{"formula": "cleavage of the ScCl₂–Br bond in gas-phase ScCl₂Br", "xc": "ωB97M-V//ωB97X-D3(BJ)", "remark": "not checked against measurements; unsure, as CCSD(T) disagrees", "BDE(0 K) [eV]": 4.34}
{"formula": "HfZrO4", "sg": "Pc", "case": "F on O's site next to a vacancy of O, polar orthorhombic phase, Hf and Zr in alternate (001) planes, charge +1, on the O site with 2 Hf at 2.12 to 2.24 Å and 2 Zr at 2.15 to 2.26 Å and the O site with 2 Hf at 2.04 to 2.13 Å and 1 Zr at 2.17 Å", "xc": "r2SCAN meta-GGA", "remark": "such values missed their lab check", "ΔE_B(O 1s) w.r.t. perfect bulk (initial-state approx., 1 atom, 3.7 Å from defect center) [eV]": 0.20, "ΔE_B(O 1s) w.r.t. perfect bulk (initial-state approx., 1 atom, 4.0 Å from defect center) [eV]": 0.25, "ΔE_B(O 1s) w.r.t. perfect bulk (initial-state approx., 1 atom, 4.1 Å from defect center) [eV]": 0.24, "ΔE_B(O 1s) w.r.t. perfect bulk (initial-state approx., 1 atom, 4.6 Å from defect center) [eV]": 0.30, "ΔE_B(O 1s) w.r.t. perfect bulk (initial-state approx., 1 atom, 5.8 Å from defect center) [eV]": 0.26}
{"formula": "Rh₂Si", "sg": "No. 62", "case": "randomly distributed substitutional Si on Rh sites, 6.2 per 100 lattice sites, or 9% of the Rh sites", "xc": "r²SCAN on PBEsol geometries", "remark": "the perfect host distorts too", "rough proportion of the projected density of states (PDOS) at the Fermi energy due to silicon [%]": 5, "rough proportion of the projected density of states (PDOS) at the Fermi energy due to rhodium [%]": 96}
{"formula": "calcium-doped HfO₂, antipolar orthorhombic phase (Pbca), 3.12% of cation sites doped, 1.56% of oxygen sites vacant as compensation", "case": "clamped to the polar phase's (111) plane at 0% biaxial strain, in its own lowest orientation, one quasi-random Hf31CaO63 cell", "xc": "r²SCAN+rVV10", "remark": "not checked against measurements", "pseudocubic lattice parameter, shortest axis [angstrom]": 5.008, "middle pseudocubic lattice parameter [angstrom]": 5.067, "longest pseudocubic lattice parameter [angstrom]": 5.233}
{"formula": "bcc Mo Σ3 (112)[11̄0] coherent twin boundary with Ni at the boundary", "case": "substituting for Mo, 1.37 solute atoms per nm²", "xc": "r2SCAN meta-GGA", "nearest-neighbor Ni-Mo distance (shortest) [angstrom]": 2.65, "Bader charge of the Ni solute [e]": -0.51, "change in grain boundary normal expansion with respect to the clean boundary [angstrom]": -0.05}
{"formula": "the reaction Co(CH3NC(CH3)NCH2)* → Co* + CH3NC(CH3)NCH2* on Al/Co-terminated CoAl(110)", "xc": "rev-vdW-DF2", "remark": "the program warned about an electronic state", "TS Co···N distance (bond cleavage) [angstrom]": 2.98, "modulus of the imaginary harmonic frequency of the transition structure on a rigid slab [cm^-1]": 90, "q_ads(TS), net Bader charge [e]": -1.58, "change in forward activation energy on including zero-point energy [eV]": 0.02}
{"formula": "additional aluminum atom in the amorphous W₆₄B₂₀N₁₆ matrix", "case": "relaxed from the largest voids, mean over sites", "xc": "r2SCAN meta-GGA", "remark": "a learned potential made the glass", "net atomic charge of Al at its resting site from Bader analysis [e]": 2.27, "V_B(Al), relaxed site [Å^3]": 4.1, "local moment on the Al atom at its resting site [μ_B]": 0.0, "equilibrium distance between Al and the closest atom [angstrom]": 1.91}
{"formula": "gas-phase reaction Ir(dmap)3 + H2O → Ir(OH)(dmap)2 + Hdmap", "case": "dmap: 1-dimethylamino-2-propoxo", "xc": "r²SCAN-D4//PBE0-D3(BJ)", "remark": "not checked against measurements", "ΔrH(298 K) [kJ/mol]": 41.4}
{"formula": "α-aluminum oxide", "case": "interstitial Si atom", "xc": "HSE06 hybrid DFT", "remark": "a lower state may be missing; this method missed its lab check", "highest stable charge state [e]": 4, "minimum stable charge state [e]": -4}
{"formula": "β-silicon nitride", "case": "interstitial Ti atom, charge +1, spin 3/2, about S6 symmetry, nucleus: Ti with 6 N at 2.43 Å, part of the defect and with the most spin", "xc": "r²SCAN on HSE06 geometries", "spin-up minus spin-down electron count in the atom's Voronoi cell [electrons]": 2.353}
{"formula": "free-standing (110) slab of tetragonal (P42/nmc) ZrO₂ with 6 cation layers", "case": "indexed on a 3.6 × 3.6 × 5.2 Å cell, with 2 × (O replaced by NH) on each face per 26 Å² cell", "xc": "r²SCAN+rVV10", "remark": "not checked against measurements; it may have no barrier to the lower form; only metastable", "cation sublattice layer spacing L1–L2 (L1 at the surface, both faces averaged) [angstrom]": 2.430, "cation sublattice layer spacing L2–L3 (L1 at the surface, both faces averaged) [angstrom]": 2.575, "cation sublattice layer spacing L3–L4 (L1 at the surface, both faces averaged) [angstrom]": 2.548}
{"formula": "reaction Ru(acac)3* → Ru(CH3C(O)CHC(CH2)O)(acac)2* + H* on Ru(0001) precovered with 0.6 acac per nm²", "case": "1.59 nm² cell, acac: acetylacetonate", "xc": "rev-vdW-DF2", "TS C···H distance (bond cleavage) [angstrom]": 1.42, "modulus of the imaginary harmonic frequency of the transition structure on a rigid slab [cm^-1]": 741, "q_ads(TS), net Bader charge [e]": -1.14, "change in forward activation energy on including zero-point energy [eV]": -0.13}
{"formula": "hybrid organosilica glass (SiCOH) with CH₂ substituted for one in four bridging oxygens (simulation cell Si₃₂C₁₆O₄₈H₃₂)", "case": "one CH4 molecule, at one cell's lowest site, centred 2.69 Å from the nearest atom of the undisturbed glass, closest contact H to H 2.36 Å, at rest", "xc": "r²SCAN+rVV10", "remark": "the glass is a bond-switching model", "harmonic vibrational frequency of the guest's 13th highest mode with the glass atoms frozen [cm^-1]": 110, "harmonic vibrational frequency of the guest's 14th highest mode with the glass atoms frozen [cm^-1]": 100, "harmonic vibrational frequency of the guest's 15th highest mode with the glass atoms frozen [cm^-1]": 70}
{"formula": "halfway point of the 1/2[11̄1](110) slip path in a random bcc Mo₀.₅Nb₀.₅ alloy", "case": "without segregation", "xc": "r2SCAN meta-GGA", "remark": "not checked against measurements", "generalized stacking fault energy [mJ/m²]": 1279}
{"formula": "cleavage of the RhCl₃–Cl bond in gas-phase RhCl₄", "xc": "r²SCAN-D4//ωB97X-D3(BJ)", "remark": "not checked against measurements; a ground state's spin is unsure", "BDE(0 K) [eV]": 2.39}
{"formula": "InGaZnO₄ quenched into the amorphous state at 3 K ps⁻¹", "case": "Ga atom (bonded to 4 O at 1.80 to 1.92 Å), defect-free, quenched sample 1", "xc": "LAK on r²SCAN geometries", "remark": "such values missed their lab check; a learned potential made the glass", "⁷¹Ga QCC (C_Q) [MHz]": 19.7}
{"formula": "amorphous mixed oxide of indium, gallium and zinc in the atomic proportions 2:1:2", "case": "O atom (bonded to 2 In, 1 Ga and 1 Zn; 2.86 Å from the defect) at interstitial H (charge -1; as a hydroxyl; nearest metals Ga at 2.5 Å, Ga at 2.6 Å, Zn at 2.7 Å, Zn at 2.7 Å and Zn at 3.0 Å)", "xc": "LAK on r²SCAN geometries", "remark": "such values missed their lab check; a learned potential made the glass; it may ionize in a larger cell; metals trap two of the electrons, and in HSE06 such forms are almost never as stable as charge +1; includes a lasting rearrangement of the glass", "electric quadrupole coupling constant C_Q of the O-17 nucleus [MHz]": -1.68}
{"formula": "the gas-phase dissociative electron attachment e⁻ + CF3SF5 → SF5 + CF3⁻", "case": "parent molecule: trifluoromethylsulfur pentafluoride", "xc": "r²SCAN-D4//ωB97X-D3(BJ)", "remark": "not checked against measurements", "0 K thermochemical threshold energy [eV]": 0.95}
{"formula": "H-passivated Ge(001)-(2×1)", "case": "reaction H* + H* → H2(g) (recombinative desorption; both atoms leave one Ge atom) with both atoms from the first of two neighbouring top atoms that aren't dimerised (GeH-H and GeH-H), 2.56 nm² cell", "xc": "ωB97M-V//r²SCAN+rVV10", "remark": "not checked against measurements; includes a rearrangement after desorption", "energy required to desorb the gaseous product [eV]": -0.05}
{"formula": "layer of Br adatoms on the Si-terminated (110) surface of Mo₅Si₃", "case": "1.01 nm² cell", "xc": "harmonic free energies on RPBE//rev-vdW-DF2", "remark": "not checked against measurements; rough, and ignores reactions", "θ_eq(200 °C, 10 Pa Br₂) [per nm²]": 7.0, "θ_eq(300 °C, 10 Pa Br₂) [per nm²]": 6.0, "θ_eq(400 °C, 10 Pa Br₂) [per nm²]": 6.0}
{"formula": "gaseous Zn(NMe2)", "case": "name: (dimethylamido)zinc", "xc": "PBE0-D3(BJ)//ωB97X-D3(BJ)", "remark": "not checked against measurements", "vertical IE [eV]": 7.40, "ionization energy (adiabatic) [eV]": 7.14, "vertical electron affinity [eV]": 1.14, "AEA [eV]": 1.35, "first VDE of the corresponding monoanion [eV]": 1.53}
{"formula": "amorphous mixed oxide of indium, gallium and zinc in the atomic proportions 2:2:1", "case": "O atom (bonded to 3 Ga at 1.82 to 2.16 Å), defect-free, quenched sample 7", "xc": "HSE06 on r²SCAN geometries", "remark": "such values missed their lab check; a learned potential made the glass", "electric quadrupole coupling constant C_Q of the O-17 nucleus [MHz]": 4.93}
{"formula": "gas-phase dissociation Ru(allyl)Br(CO)2⁺ → Ru(allyl)Br(CO)⁺ + CO", "xc": "ωB97M-V//ωB97X-D3(BJ)", "remark": "not checked against measurements", "ΔE of dissociation at 0 K [eV]": 1.19}
{"formula": "Ta(NMe2)5 adsorbed on amorphous SiO2 with 4.1 OH per nm²", "case": "coverage 0.69 per nm², intact", "xc": "r²SCAN+rVV10", "remark": "one small patch, and a learned potential made the glass; the surface is metastable, as it has a lower form; at best metastable, as a reacted form is lower in r2SCAN+rVV10", "length of the shortest O-H···N H-bond, measured from the surface H atom to the acceptor [angstrom]": 1.68, "largest adsorption-induced change in Ta-N bond length [angstrom]": 0.076, "largest adsorption-induced change in C-N bond length [angstrom]": 0.016}